Computed values

Within rev-vdW-DF2//r²SCAN+rVV10, an inhibitor layer of bis(dimethylamino)dimethylsilane (bound by SiMe2(NMe2)2 → SiC6H17N2* + ½ H2) on bare Mo(110) (1.54 nm² cell) (remark: r2SCAN+rVV10 missed its lab check on layers' densities and losses; the full layer is bonded otherwise than a lone molecule) is found to have a saturation packing density, limited by available sites or by a loss of over 1.5 eV in energy gain relative to the first molecule of 2.0 molecules per nm².

Within optB88-vdW//r²SCAN+rVV10, an inhibitor layer of 3-hexyne (bound by hexyne → C6H9* + ½ H2) on pristine Pt(111) (supercell area of 1.67 nm²) (remark: r2SCAN+rVV10 missed its lab check on layers' densities and losses) is found to have a saturation packing density, limited by available sites or by a loss of over 2.0 eV in energy gain relative to the first molecule of 3.0 molecules per nm².

An inhibitor layer of bis(dimethylamino)dimethylsilane (bound by SiMe2(NMe2)2 + H* → SiC4H12N* + C2H7N) on hydroxylated monoclinic ZrO2 (-111) surface with a bridging OH density of 4.5 nm⁻² (supercell area of 1.33 nm²) was studied in r²SCAN+rVV10 (remark: this method missed its lab check on layers' densities and losses), where its saturation packing density, limited by available sites or by a loss of over 0.5 eV in energy gain relative to the first molecule equals 2.3 molecules per nm².

Within optB88-vdW//r²SCAN+rVV10, an inhibitor layer of aniline (bound by aniline + OH* → C6H6N* + H2O) on a-SiO2 with a surface OH coverage of 4.1 per nm² (supercell area of 1.45 nm²) (remark: r2SCAN+rVV10 missed its lab check on layers' densities and losses; one patch of a glass that a learned potential made; the full layer is unfavourable at 200 °C and 100 Pa; the slab has a lower form; this layer may not form) is found to have a saturation packing density, limited by available sites or by a loss of over 0.5 eV in energy gain relative to the first molecule of 3.4 molecules per nm².

An inhibitor layer of hexanethiol (bound by HexSH → C6H13S* + ½ H2) on pristine Cu(111) (supercell area of 1.48 nm²) was studied in r²SCAN+rVV10 (remark: this method missed its lab check on layers' densities and losses), where its saturation packing density, limited by available sites or by a loss of over 1.3 eV in energy gain relative to the first molecule equals 6.1 molecules per nm².

An inhibitor layer of trimethoxy(phenyl)silane (bound by SiPh(OMe)3 + H* → SiC8H11O2* + CH4O) on amorphous Si3N4 with surface densities of 4.3 NH2 and 4.3 NH per nm² (supercell area of 1.16 nm²) was studied in HSE06-D3(BJ)//r²SCAN+rVV10 (remark: r2SCAN+rVV10 missed its lab check on layers' densities and losses; one patch of a glass that a learned potential made; the slab has a lower form; this layer may not form), where its saturation packing density, limited by available sites or by a loss of over 0.5 eV in energy gain relative to the first molecule equals 1.7 molecules per nm².

An inhibitor layer of hexafluoroacetylacetone (enol) (bound by Hhfac → C5HO2F6* + ½ H2) on clean TiN(100) surface (supercell area of 1.78 nm²) was studied in RPBE//r²SCAN+rVV10 (remark: r2SCAN+rVV10 missed its lab check on layers' densities and losses; its electronic state is in doubt; the full layer is bonded otherwise than a lone molecule), where its saturation packing density, limited by available sites or by a loss of over 2.0 eV in energy gain relative to the first molecule equals 2.8 molecules per nm².

Within r²SCAN+rVV10, an inhibitor layer of 1-hexyne (bound by BuCCH + H* → C6H11*) on a-Al2O3 with a surface OH coverage of 7.2 per nm² (supercell area of 1.11 nm²) (remark: this method missed its lab check on layers' densities and losses; one patch of a glass that a learned potential made; sensitive to the site; the slab has a lower form; this layer may not form) is found to have a saturation packing density, limited by available sites or by a loss of over 0.6 eV in energy gain relative to the first molecule of 3.6 molecules per nm².